Simulation summary

* the gas-phase ligand exchange TiBr4 + Zn(C2H5)2 → Ti(C2H5)Br3 + Zn(C2H5)Br: transition-state theory with Eckart tunneling on PBE0-D3(BJ)//ωB97X-D3(BJ) (remark: not checked against measurements; part of the path wasn't followed, so the barrier may be higher; overstated, as the saddle lies below the reactants) log₁₀[k∞(100 °C)/(cm³ molec⁻¹ s⁻¹)] -15.3, log₁₀[k∞(200 °C)/(cm³ molec⁻¹ s⁻¹)] -15.3, log₁₀[k∞(300 °C)/(cm³ molec⁻¹ s⁻¹)] -15.3, log₁₀[k∞(400 °C)/(cm³ molec⁻¹ s⁻¹)] -15.2
* the reaction Al(CH3)(Cp)* → Al(Cp)* + CH3* on Al-terminated RuAl(100): harmonic transition-state theory on rev-vdW-DF2 (remark: this method missed its lab check on barriers; the saddle has no imaginary mode on a rigid slab) log10 of the forward rate constant in s⁻¹ at 200 °C 6.7, log10 of the forward rate constant in s⁻¹ at 300 °C 7.9, log10 of the forward rate constant in s⁻¹ at 400 °C 8.7, lg(k_rev/s⁻¹) at 300 °C, site-normalised, unit coverages 10.3